clean Mo(110), surface Mo atom (bonded to 10 Mo, and to Mo of the adsorbate; level with the adsorbate-free surface's top heavy atom) beside reacted MoF6 (split into F4Mo (on Mo) and 2 × F (on Mo)), coverage = 0.89/nm2 by RPBE ΔSCF on r2SCAN+rVV10 geometries (remark: its lab check passed, but had no case like this; other products may be lower) → core-level Mo 3d5/2 binding energy (from the Fermi level, calibrated to one measured line) 227.58 eV, core-level Mo 3d5/2 binding-energy shift (relative to the substrate's own line) -0.32 eV